DFT results

Zr3PtNi2Zn3 in P-62m, (10-10) surface plane, 6.0 Å film / DFT-PBEsol / surface energy 2.28 J/m2
EuNiSi2 in Cmcm, (001) surface plane, 4.0 Å film / CHGNet 0.3.0 (machine-learned potential) (remark: not the ground state) / surface energy 0.83 J/m2
Sc2Pd2Sn in R-3m, (0001) surface plane, 4.9 Å film / rMS-RPBEl (remark: doubtful: it includes the strain energy of another functional's geometry) / surface energy 1.21 J/m2
Sc4Rh2Ga in R-3m, (0001) surface plane, 7.3 Å film / PET-MAD-S 1.6 (machine-learned potential) / surface energy 1.14 J/m2
CaHSBr in P63mc, (11-20) surface plane, 10.8 Å film / DFT (LDA) (remark: doubtful: it includes the strain energy of another functional's geometry) / surface energy 0.38 J/m2
Pt2Pd2Sn in C2/m, (110) surface plane, 10.2 Å film / DFT-PBEsol / surface energy 1.91 J/m2
NbW3Mo in Fmm2, (010) surface, 6.7 Å film / DFT-r2SCAN / surface energy 3.31 J/m2
MgZr2N in R3m, (11-20) surface plane, 8.2 Å film / DFT-r2SCAN / surface energy 1.69 J/m2
Au3InSb2 in I4/mmm, (100) surface plane, 7.9 Å film / SOGGA (remark: doubtful: it includes the strain energy of another functional's geometry) / surface energy 0.84 J/m2
Cs4RuO4 in I4/m, (001) surface plane, 5.9 Å film / r2SCAN+D3(BJ)-ATM (remark: not the ground state) / surface energy 0.26 J/m2
YRh3P in I4mm, (100) surface plane, 7.9 Å film / r2SCAN+SOC (remark: doubtful: it includes the strain energy of another functional's geometry) / surface energy 1.79 J/m2
CsLaSTe in R3m, (11-20) surface plane, 6.7 Å film / PET-MAD-S 1.6 (machine-learned potential) / surface energy 0.55 J/m2
IrPt8 in I4/mmm, (110) surface, 17.6 Å film / MACE-MPA-0 (machine-learned potential) / surface energy 1.95 J/m2
WRu3Si2 in P4/mmm, (110) surface plane, 8.1 Å film / DFT (LDA) (remark: doubtful: it includes the strain energy of another functional's geometry) / surface energy 2.65 J/m2
La3AuAg3 in Imm2, (100) surface, 5.6 Å film / MACE-MPA-0 (machine-learned potential) / surface energy 0.78 J/m2
In2TeS4 in I4/m, (100) surface, 7.3 Å film / PET-OMat-S (machine-learned potential) / surface energy 0.16 J/m2
Mg3Zn3S5Se in Cm, (010) surface, 11.8 Å film / DFT-PBEsol / surface energy 0.58 J/m2
Pd2Te3 in R-3, (10-10) surface plane, 8.1 Å film / DFT-HSE06 (remark: doubtful: it includes the strain energy of another functional's geometry) / surface energy 0.42 J/m2
In3NSb2 in I-4m2, (100) surface plane, 8.4 Å film / r2SCAN+D3(BJ)-ATM / surface energy 0.40 J/m2
Zr2Nb in P4/nmm, (001) surface plane, 11.3 Å film / DFT-HSE06 (remark: doubtful: it includes the strain energy of another functional's geometry) / surface energy 1.44 J/m2
AgCuO2 in P21/c, (001) surface plane, 7.2 Å film / HISS+SOC (remark: doubtful: it includes the strain energy of another functional's geometry) / surface energy 1.67 J/m2
Ru2NiAl3 in P4/mmm, (101) surface, 8.4 Å film / r2SCAN+rVV10 / surface energy 2.94 J/m2
MnFe2PdNi2 in P4mm, (110) surface plane, 5.5 Å film / DFT-r2SCAN (remark: doubtful: it includes the strain energy of another functional's geometry) / surface energy 1.95 J/m2
In2Al3N5 in C2, (100) surface plane, 10.9 Å film / N12 (remark: doubtful: it includes the strain energy of another functional's geometry) / surface energy 2.53 J/m2
Pd3Au in I4/mmm, (100) surface, 7.9 Å film / DFT-PBEsol / surface energy 1.78 J/m2
Ti2TaGe2 in P4/mbm, (100) surface, 10.2 Å film / DFT-PBEsol / surface energy 2.57 J/m2
Sc5S2 in C2/c, (001) surface, 12.4 Å film / SevenNet-0 (machine-learned potential) / surface energy 1.03 J/m2
Au8Ag in I4/mmm, (110) surface, 12.2 Å film / DFT-PBEsol / surface energy 1.18 J/m2
MgHgZn2S4 in R3m, (11-20) surface plane, 9.8 Å film / PET-OMat-S (machine-learned potential) / surface energy 0.30 J/m2
shcherbinaite (V2O5), (100) surface plane, 5.3 Å film / vdW-DF3-opt2 (remark: doubtful: it includes the strain energy of another functional's geometry) / surface energy 0.41 J/m2
ScCuOS in P4/nmm, (101) surface plane, 6.6 Å film / DFT-r2SCAN / surface energy 0.41 J/m2
In4AlP2As3 in Cm, (010) surface plane, 6.3 Å film / PET-OMAD-S (machine-learned potential) / surface energy 0.66 J/m2